Simulation summary

With rev-vdW-DF2//r²SCAN+rVV10, we obtain for the reaction Ba(CO)2* + 2 F* → Ba vacancy + BaF2(CO)2(g) at a top Ba atom (originally bonded to 7 F) on BaF2(111) (1.48 nm² cell) (remark: not checked against measurements; a state may be metastable) a desorption energy of the etching product of 5.31 eV.